Li$_4$WO$_4$ (I4/mmm) by LDA (remark: doubtful) → hole effective mass (harmonic mean over directions) 0.250 m0
Ba$_2$ZrSnO$_6$ (P4/mmm), +0.5% [100] uniaxial strain by PBEsol → E(ε) − E(0) 0.240 meV per atom, uniaxial stress (tension positive) 1.298 GPa
TiSi$_2$O$_6$ (C2), -1.2% [010] uniaxial strain by PBE (remark: doubtful) → electron band mass 5.77 m0
ordered YIn$_{0.5}$Ga$_{0.5}$O$_3$ (R3), at a pressure of 16 GPa by PBEsol (remark: doubtful) → hole effective mass (harmonic mean over directions) 2.254 m0
CoNi$_3$Si$_8$ (P4/mmm) by r2SCAN (remark: doubtful: it includes the strain energy of another functional's geometry) → formation energy -0.38 eV atom⁻¹
Sr$_2$TiRuO$_6$ (I4/m), under biaxial strain of -0.8% in the (001) plane by LAK → mean density of states in a window of roughly ±0.2 eV centred on E$_F$ 0.216 states/eV per atom, spin polarization near the Fermi level -100 %, largest local magnetic moment (spin contribution) 1.485 Bohr magnetons
ordered Si$_{0.375}$Ge$_{0.625}$ (P$\bar{4}$3m) by PBEsol → hole effective mass (harmonic mean over directions) 0.124 m0
La$_2$MnVO$_6$ (Fm$\bar{3}$m) by PBEsol (remark: not the ground state; doubtful) → mean density of states in a window of roughly ±0.2 eV centred on E$_F$ 0.530 states/eV per atom, spin polarization near the Fermi level -18.50 %, largest local magnetic moment (spin contribution) 3.259 Bohr magnetons
Cs$_3$TaNb$_2$O$_9$ (P4mm) by LDA → calculated band gap E$_g$ 1.53 eV
ordered Ga$_{0.75}$Al$_{0.25}$As$_{0.75}$Sb$_{0.25}$ (Cm), -1.6% [001] uniaxial strain by PBEsol → E(ε) − E(0) 2.086 meV per atom, uniaxial stress (tension positive) -1.635 GPa
ordered NbW$_{0.5}$Mo$_{0.5}$S$_4$ (P$\bar{6}$m2), -0.5% [11$\bar{2}$0] uniaxial strain by rev-vdW-DF2 → average transverse strain 0.098 %
WAl (P4/mmm) by PBE → volume per atom 15.5 Å³ per atom
Mo4S3Se3Te2 (P3m1) by LDA (remark: doubtful: the gap is so narrow that the bands may be inverted) → electron band mass 0.58 m0
WZrC2 (R-3m) by PBEsol → mean density of states in a window of roughly ±0.2 eV centred on E$_F$ 0.283 states/eV per atom, average v$_F$ 6.063 10⁵ m/s
RuGe (P6$_3$/mmc), initialized in the wurtzite phase by MACE-MPA-0 (machine-learned potential) → volume per atom 18.6 Å³ per atom
La$_2$TiVO$_6$ (Fm$\bar{3}$m) by PET-OMat-S (machine-learned potential) → volume per atom 12.5 Å³ per atom